- Pa3O4N2Br [R-3m], (0001) surface: DFT (PBE) surface energy 0.3 J/m²
- Heusler InPd$_{2}$Y, (111) slab: r2SCAN meta-GGA surface energy 1.4 J/m²
- B2 IrLu [Pm-3m], (221) slab: r2SCAN meta-GGA surface energy 2.0 J/m²
- trigonal Cd$_{2}$SrI$_{6}$ [P-31m], (10-11) slab: r2SCAN+rVV10 surface energy 0.2 J/m²
- dolomite-type BaTi(BO3)2 [R-3], (10-14) surface: r2SCAN+rVV10 surface energy 0.8 J/m²
- tetragonal Cu$_{2}$SrSi$_{2}$ [I4/mmm], (112) slab: r2SCAN meta-GGA surface energy 1.0 J/m²
- rhombohedral AlGa$_{4}$Cu$_{3}$ [R-3m], (10-14) slab: r2SCAN meta-GGA surface energy 1.0 J/m²
- tetragonal PtNb$_{4}$SiSb$_{2}$ [I4/mcm], (110) slab, another cut of the same face: r2SCAN meta-GGA (remark: perhaps lowered by a distortion) surface energy 1.2 J/m²